DFT results

| Crystal | Case | Method | Remark | Maximum restoring force on NH₃ [eV/Å] | Height gain of the NH₃ at peak restoring force [Å] | NH₃ desorption angle, measured from the normal as it comes clear [degrees] | Tangential translational energy of the NH₃ fragment as it breaks free of the surface [eV] | Rotation-vibration kinetic energy of the NH₃ fragment as it breaks free of the surface [eV] | Slab kinetic energy as NH₃ clears the surface [eV] |
|---|---|---|---|---|---|---|---|---|---|
| TiN (100) (bare starting surface, added hydrogen coverage 16.8 nm⁻²) | recoil ejection of NH3 from the surface, T = 0 K, supercell area 0.71 nm², one trajectory following a 1.636 eV outward normal recoil of the whole NH₃ species, with its N atom 0.49 Å deeper than the topmost atom and 1 N–Ti bond to the surface | r²SCAN molecular dynamics | may be off, as the trajectory didn't conserve energy well | 1.20 | 0.48 | 2 | 0.00 | 0.04 | 0.04 |